Simulation summary

Compound  Symmetry  System  Method  Remark  Vacuum work function [eV]  experiment
LiAg2Cd  -  (110) film, about 9 Å thick  PBEsol  -  3.8  -
Sn2GeSSe5  -  In substituting for Sn (next to 2 S and 4 Se) in a sheet, 16.7% In  PBE  doubtful  5.7  -
Pt3NiSi4(010) slab  P21/m  8.8 Å film  r2SCAN  -  5.0  -
Sc2VN3(10-10) slab  P-3m1  13.3 Å film  PBE  -  3.0  -
β-niobium subnitride(10-10) slab  -  4.6 Å film  revPBE  -  3.1  -
Heusler LiNi2Sn(110) slab  -  4.2 Å film  r2SCAN  -  3.8  -
Ag3Zn  -  (111) film, about 9 Å thick  PBE  -  4.6  -
IrAl  -  (110) film, about 11 Å thick, with Pt for the outermost Al  rev-vdW-DF2  -  5.9  -
TaC  -  (110) film, about 8 Å thick, with Zr for the outermost Ta  PBEsol  -  2.9  -
HfNbAlC(10-10) slab  P-3m1  8.3 Å film  r2SCAN  -  4.0  -
HfW2CrN2(110) slab  P4mm  6.4 Å film  LDA  doubtful  4.1  -
delta-Al3Ni2(0001) slab  P-3m1  4.9 Å film  PBEsol  -  4.4  -
TlIn(11-20) slab  R-3m  7.0 Å film  revPBE  -  3.3  -
mitrofanovite Pt3Te4  R-3m  (10-11) surface, 3.4 Å film  PBE  -  5.0  -
ordered Hf0.5Ti0.5N(110) slab  P4/mmm  4.3 Å film  PBEsol  -  2.7  -
C54 TiGe2  Fddd  (001) surface, 4.4 Å film  PBEsol  -  3.9  -
Ta2NbC3  Immm  (001) surface, 4.7 Å film  PBE  -  4.2  -
B2 CoAl  Pm-3m  (110) surface, 12.0 Å film  vdW-DF-cx  -  5.0  -
TiGeSi(100) slab  Fdd2  3.7 Å film  BLYP  -  3.7  -
Ti2RuCu(110) slab  P4/mmm  8.6 Å film  PBEsol  -  4.4  -
orthorhombic nickel monogermanide(010) slab  Pnma  7.0 Å film  PBE  -  4.5  -
Cu  Fm-3m  (110) surface, 8.7 Å film  LDA  -  4.7  work function = 4.7 eV (fcc, (110) face)
YAuSn  P63mc  (10-10) surface, 12.2 Å film  PBE  -  4.5  -
C2Si  P3m1  (11-20) surface, 7.4 Å film  PW91  -  4.9  -